Crystal & Space group & Theory & Result \\
\hline
CoFeMg₁₄O₁₆ & P4/mmm & r2SCAN meta-GGA & mean spins with what they induce (Co) 2.94 μB; mean spins with what they induce (Fe) 3.94 μB \\
Br₆Fr₂Pu & P3̄m1 & r2SCAN+rVV10 shifted to the HSE06 gap & refractive index at long wavelengths 1.91; electronic permittivity 3.65; refractive index at 589 nm 2.04; birefringence at long wavelengths 0.010; birefringence at 589 nm 0.093; onset of direct absorption at 1 per μm 2.19 eV \\
BiCa₂NbO₆ & Cmc2₁ & r2SCAN meta-GGA & energy of formation -2.71 eV/atom \\
C6H11ClNO2Rh & P-1 & r2SCAN+rVV10 shifted to the HSE06 gap & onset of direct absorption at 1 per μm 4.18 eV; calculated onset above band gap 0.01 eV; onset of direct absorption at 10 per μm 4.29 eV; direct absorption at 589 nm 0.00 per μm; efficiency of an ideal solar cell 0.5 μm thick by direct absorption 0.0 % \\
KYb(C₂O₄)₂·4H₂O & C2/c & r2SCAN+rVV10 & electrons per atom (filled shells, H 1s) 0.4; band centre from the valence band top (filled shells, H 1s) -6.23 eV; electrons per atom (filled shells, C 2p) 1.9; band centre from the valence band top (filled shells, C 2p) -6.35 eV; electrons per atom (filled shells, O 2p) 4.8; band centre from the valence band top (filled shells, O 2p) -3.16 eV \\
Tm2Pd2In & P4/mbm & r2SCAN meta-GGA & width of hyperbolic range 0.00 eV; mean interband ε2 from 800 to 2500 nm 43 \\
Cu₃GdO₈Pb₂Sr₂ & P4/mmm & r2SCAN+U & field gradient Vzz (Gd) -7.61 ×10²¹ V/m²; field gradient's asymmetry (Gd) 0.00; quadrupole coupling size (Gd) 234 MHz; highest NQR line (Gd) 117 MHz \\
Tl2SbBr5 & C2 & r2SCAN+rVV10 & hole mass (along b) 0.61 m_e; hole mass (at 6° from c) 0.79 m_e; hole mass (at 6° from the normal to the bc plane) 7.0 m_e \\
CsEuMgTe₃ & Cmcm & r2SCAN+rVV10 & net moment 0.00 μB/atom \\
Cl₅Cs₂InK & Cmc2₁ & r2SCAN+rVV10 & mean Bader charge (Cs) 0.86 e; mean Bader charge (K) 0.86 e; mean Bader charge (In) 1.23 e; mean Bader charge (Cl) -0.76 e \\
C₁₀H₁₀Br₆CuN₂ & P1̄ & r2SCAN+rVV10 & other spins edge below the valence band top 0.06 eV; other spins edge above the conduction band bottom 1.42 eV \\
Hf4AgSi4 & C2/m & r2SCAN meta-GGA & absorption of a small sphere in water (400 to 700 nm) 13 μm²/μm³; absorption of a small sphere in water (700 to 1350 nm) 4.6 μm²/μm³ \\
AsBaPd₂Sn & P4/nmm & r2SCAN meta-GGA & volume 22.5 Å³/atom \\
PS₁₀Ti₂ & P2₁2₁2 & r2SCAN+rVV10 & calculated least direct gap 0.97 eV \\
MnAuZn2 & I4/mmm & r2SCAN meta-GGA & nearest neighbours (Au–Zn) 2.70 Å; nearest neighbours (Mn–Zn) 2.70 Å \\
Al₂GaInO₆ & C2/c & r2SCAN shifted to the HSE06 gap & onset of direct absorption at 1 per μm 3.61 eV; calculated onset above band gap 0.07 eV; onset of direct absorption at 10 per μm 5.27 eV; direct absorption at 589 nm 0.00 per μm; efficiency of an ideal solar cell 0.5 μm thick by direct absorption 0.8 % \\
CuGaSe₃Ti & Cmcm & r2SCAN meta-GGA & quadrupole coupling size (Cu) 1.55 MHz; highest NQR line (Cu) 0.780 MHz; field gradient Vzz (Ti) 2.05 ×10²¹ V/m²; field gradient's asymmetry (Ti) 0.93; quadrupole coupling size (Ti) 12.2 MHz; highest NQR line (Ti) 2.38 MHz \\
CaCuO₄Pt & C2/c & r2SCAN meta-GGA & nearest neighbours (Cu–O) 1.93 Å; nearest neighbours (Pt–O) 2.01 Å; nearest neighbours (Ca–O) 2.24 Å \\
TbBe13 & Fm-3c & r2SCAN meta-GGA & plasma frequency 4.22 eV; rms Fermi velocity 6.07 ×10⁵ m/s; resistivity times mean free path 17.7 ×10⁻¹⁶ Ω m² \\
CuPd₆V₂ & Fmmm & r2SCAN meta-GGA & electrons per atom (filled shells, V 3d) 3.7; band centre from the Fermi level (filled shells, V 3d) -2.23 eV; electrons per atom (filled shells, Pd 4d) 9.3; band centre from the Fermi level (filled shells, Pd 4d) -3.21 eV; electrons per atom (filled shells, Cu 3d) 9.7; band centre from the Fermi level (filled shells, Cu 3d) -2.85 eV \\
C16H15N3O2 & Cc & r2SCAN+rVV10 & volume 8.6 Å³/atom \\
Bi2NiSnO6 & P21/c & HSE06 hybrid DFT & calculated band gap 3.79 eV \\
Ag₄Ba₂MgZn₃ & P4̄m2 & r2SCAN meta-GGA & mean Bader basin volume (Ba) 27.8 Å³; mean Bader basin volume (Mg) 9.9 Å³; mean Bader basin volume (Ag) 28.5 Å³; mean Bader basin volume (Zn) 20.2 Å³ \\
Br₄Ga₂Sr & C2/m & r2SCAN+rVV10 shifted to the HSE06 gap & refractive index at long wavelengths 2.21; electronic permittivity 4.87; refractive index at 589 nm 2.37; birefringence at long wavelengths 0.248; birefringence at 589 nm 0.396; Abbe number 8.5 \\